Formula, Space group, System, Method, Remark, Formation energy [eV]
trigonal Pb3GeSi3C5, P3m1, "neutral vacancy on the Pb sublattice (site 1 of 3), 36-atom cell, from the pure elements", DFT (LDA), doubtful: it includes the strain energy of another functional's geometry, 5.35
tetragonal MoGeSi, I4mm, "neutral Ge antisite on the Si site, 27-atom cell, from the pure elements", PET-OMat-S (machine-learned potential), -, 0.50